Simulation summary

| crystal | space group | functional | remark | result |
|---|---|---|---|---|
| SrPt5Ga3 | Cmcm | r2SCAN | - | N(E$_F$) with SOC 0.34 per eV per atom |
| Lu3Be2Si4 | C2/m | r2SCAN | - | volume per atom 16.5 Å3/atom |
| Ni$_2$SbO$_3$ | #2 | r²SCAN+U shifted to the HSE06 gap | - | real part of the refractive index at 589 nm with the electric field 29° off the b axis 2.75; refractive index (589 nm, 22° from c) 2.99; RI at 589 nm (vibration direction 30° from a) 3.43 |
| TmNaS$_2$ | #166 | r²SCAN shifted to the HSE06 gap | - | refractive index extrapolated to infinite wavelength 2.19; high-frequency dielectric constant 4.81; refractive index at 589 nm 2.29; long-wavelength Δn 0.107; birefringence Δn at 589 nm 0.131; Abbe number 17 |
| SnPd$_{14}$Mn | #123 | r2SCAN | - | J$_s$ 0.31 T; Fermi-level spin polarization -26 % |
| Ca2Pd4Sn3Bi | P-4m2 | r2SCAN | - | N_3d(E$_F$) of Ca in states/(eV·Ca atom) 0.35; N_4d(E$_F$) of Pd in states/(eV·Pd atom) 0.26; N_5s(E$_F$) of Sn in states/(eV·Sn atom) 0.063; N_5p(E$_F$) of Sn in states/(eV·Sn atom) 0.62; N_6s(E$_F$) of Bi in states/(eV·Bi atom) 0.090; N_6p(E$_F$) of Bi in states/(eV·Bi atom) 0.35 |
| VMnMg$_{14}$O$_{16}$ | #123 | r²SCAN+U shifted to the HSE06 gap | - | RI at 589 nm (polarization ⊥ c) 1.77; refractive index along the c axis at 589 nm 1.79 |
| C$_{24}$H$_{16}$N$_2$ | #8 | r²SCAN+rVV10 shifted to the HSE06 gap | - | refractive index (589 nm, 8° from c) 1.71; index of refraction for b-polarized light (589 nm) 2.17; refractive index at 589 nm for light polarized almost perpendicular to the bc plane 2.25 |
| VSi$_2$ | #70 | r2SCAN | - | shortest Si–Si bond length 2.44 angstrom; distance between the nearest vanadium and silicon atoms 2.48 angstrom |
| Pt$_2$Ba$_3$Sb$_4$ | #12 | r²SCAN+rVV10 | - | volume per atom 31.1 Å3/atom |
| AlGa$_2$MgSr | #119 | r2SCAN | - | L* 81; redness (a*) -2; b* coordinate in CIELAB colour space 5; CIELAB chroma C* 5 |
| Sn$_2$Lu | #63 | r2SCAN | - | volume-normalised absorption cross-section of a small spherical particle in water over 400–700 nm 15 μm²/μm³; volume-normalised absorption cross-section of a small spherical particle in water over 700–1350 nm 4.5 μm²/μm³ |
| C26H34Ag2N10O6 | P-1 | r²SCAN + SOC | - | E$_g$ (r2SCAN+SOC) 2.82 eV |
| VAlMg$_2$O$_6$ | #146 | r2SCAN | - | B/G ratio 1.98; longitudinal acoustic velocity 8.48 km/s; sound velocity v$_T$ (shear mode) 4.66 km/s; mean acoustic wave velocity 5.19 km/s; Debye temp. 731 K; minimum phonon thermal conductivity 2.2 W m-1 K-1 |
| NaYSi2O6 | C2/c | r2SCAN | - | hole effective mass along b 1.9 mₑ |
| KLuCr2O8 | P-3m1 | HSE06 | - | calculated energy gap 3.97 eV |
| PbMgRbCs | #40 | r2SCAN | - | conduction-band effective mass 0.14 mₑ |
| MnZn$_4$O$_5$ | #156 | r²SCAN+U | - | shear modulus of elasticity 37.7 GPa; Young's modulus E 104 GPa; lateral contraction ratio ν 0.38; ρ 5.44 g/cm³; inverse volume compressibility 142 GPa; universal anisotropy factor A$_U$ 0.14 |
| Fe4Zn3 | I4/mmm | r2SCAN | - | total magnetic moment per atom 0.00 μ_B/atom |
| NiP2Se6 | C2 | r²SCAN+rVV10 | - | single-crystal elastic constant C46 -0.4 GPa |
| IrRh$_2$Y$_3$ | #123 | r2SCAN | - | reflectivity for light of wavelength 450 nm 31 %; reflectivity for light of wavelength 550 nm 48 %; reflectivity for light of wavelength 633 nm 60 %; reflectivity for light of wavelength 650 nm 62 % |
| ordered Rb$_{0.5}$K$_{0.5}$Cl$_3$ | #10 | r²SCAN+rVV10 shifted to the HSE06 gap | - | refractive index (589 nm, 35° from c) 1.61; real part of the refractive index at 589 nm with the electric field 20° off the b axis 1.61; RI at 589 nm (vibration direction 42° from a) 2.75 |
| BiPd2O4 | P-1 | r2SCAN | - | occupation n_6s per Bi atom 1.8; occupied Bi 6s band centre relative to E$_F$ -10.00 eV; occupation n_6p per Bi atom 1.4; occupied Bi 6p band centre relative to E$_F$ -4.95 eV; occupation n_4d per Pd atom 8.4; occupied Pd 4d band centre relative to E$_F$ -3.56 eV |
| V$_2$HfO$_6$ | #12 | HSE06 | - | calculated smallest direct gap 3.00 eV; calculated E$_g$ (with SOC) 2.96 eV |
| U$_2$BaCs$_2$Se$_7$ | #139 | r²SCAN+rVV10 | - | average net Bader charge per Cs atom 0.81 e; average net Bader charge per Ba atom 1.56 e; average net Bader charge per U atom 1.98 e; average net Bader charge per Se atom -1.02 e |
| ZrPuK$_2$S$_4$ | #10 | r2SCAN | - | V$_{zz}$ at the Zr nucleus -2.48 ×10²¹ V/m²; asymmetry parameter η of the Zr EFG tensor 0.25; magnitude of C$_Q$(Zr) 10.6 MHz; Zr NQR frequency ν$_{NQR}$ (highest line) 3.13 MHz |
| InAuSc | #190 | r2SCAN | - | absorptive part of the interband relative permittivity at 3 eV 20; absorptive part of the interband relative permittivity at 5 eV 7.4 |
| InSiTe | #166 | r²SCAN+rVV10 | - | conduction-band effective mass 0.17 mₑ |
| MgZn3Se4 | I-42m | r2SCAN | - | conduction-band effective mass parallel to the ab plane 0.16 mₑ; m$_e$*[001] 0.16 mₑ |
| InNi$_7$Ca$_2$P$_3$ | #119 | r2SCAN | - | occupation n_3p per P atom 4.2; occupied P 3p band centre relative to E$_F$ -4.25 eV |
| Pd$_{12}$NbY$_3$ | #123 | r2SCAN | metallic, and in good metals electrons carry most of the heat | B/G ratio 2.13; longitudinal acoustic velocity 4.92 km/s; sound velocity v$_T$ (shear mode) 2.64 km/s; mean acoustic wave velocity 2.95 km/s; Debye temp. 344 K; minimum phonon thermal conductivity 0.87 W m-1 K-1 |
| Pt2Zn3Ge2 | P63/mmc | r2SCAN | - | reflectivity for light of wavelength 450 nm 62 %; reflectivity for light of wavelength 550 nm 59 %; reflectivity for light of wavelength 633 nm 60 %; reflectivity for light of wavelength 650 nm 60 % |